DFT results

With DFT-HSE06, we obtain for H interstitial adjacent to the In-terminated InP(001)/Al2O3 interface (9.1 Å into the InP from interface 1, the upper cation-terminated (001) face of InP against Al2O3, bonded to 1 P at charge +1, bonded to 1 In at charge -1) (remark: one site in one model; shallow levels aren't counted; its depth differs with its charge) a preferred charge state in the p-type limit (Fermi level at the InP VBM) of 1 e and a charge state with the lowest formation energy for EF at the CBM of InP of -1 e.